Computed values

Formula; Symmetry; Theory; Result
RbCoInCl₆; C2; r2SCAN+U+rVV10; "Co–Cl nearest-neighbor distance 2.45 Å; In–Cl nearest-neighbor distance 2.52 Å; Rb–Cl nearest-neighbor distance 3.23 Å"
Fe₄PtAl₅; P4/mmm; DFT-r2SCAN; volume per atom 12.7 Å^3/atom
Ti3TeCl7; P3m1; r2SCAN+U+rVV10; "average volume of titanium atoms by Bader partitioning 10.0 Å^3; average volume of tellurium atoms by Bader partitioning 39.9 Å^3; average volume of chlorine atoms by Bader partitioning 29.9 Å^3"
SnTa₃(PO₄)₆; R3; DFT-r2SCAN; "electron DOS mass mde 5.1 m0; conduction band effective density of states Nc at 300 K 2.9e+20 cm^-3; energy offset of the next same-spin conduction band 0.04 eV; energy separation to the opposite-spin conduction band minimum 0.10 eV; hole effective mass mp* 8.9 m0; hole density-of-states effective mass 8.2 m0"
Mg₂NiIr; Fm3̄m; DFT-r2SCAN; "total DOS at the Fermi energy calculated with SOC 0.41 per eV per atom; cohesive energy including spin-orbit coupling 3.83 eV/atom"
FeIn(BO₃)₂; R3̄; r2SCAN+U; "hole eff. mass (ab plane) 1.6 m0; hole eff. mass (c direction) 4.3 m0"
Ca5Au2In; I4/mcm; DFT-r2SCAN; E_f -0.67 eV/atom
Sr₂ZrF₈; I4̄2m; DFT-r2SCAN; me* 7.90 m0
PbGa₂Br₂Cl₂; C2/m; r2SCAN+rVV10; "electric field gradient Vzz at Pb 5.62 ×10²¹ V/m²; electric field gradient asymmetry η at the lead nucleus 0.28; electric field gradient Vzz at Ga 1.73 ×10²¹ V/m²; electric field gradient asymmetry η at the gallium nucleus 0.98; absolute value of eQV_zz/h at the gallium nucleus 7.14 MHz; highest pure quadrupole resonance frequency of gallium 4.10 MHz"
CsNpCuPo₃; Cmcm; r2SCAN+rVV10; "Cu 3d electron count per atom (filled states) 9.8; centroid of the occupied Cu 3d PDOS (EF = 0) -2.10 eV; Po 6p electron count per atom (filled states) 4.5; centroid of the occupied Po 6p PDOS (EF = 0) -1.96 eV"
Cu3VTeS3; R3m; DFT-r2SCAN; me* 2.20 m0
LiH₂AsO₄; Pna2₁; GW (G₀W₀@r2SCAN); "calculated direct gap Eg^dir 8.07 eV; Z(VBM) 0.80; renormalisation factor Z at the conduction-band minimum 0.86; calculated Eg (with SOC) 8.07 eV; calculated direct band gap with SOC 8.07 eV"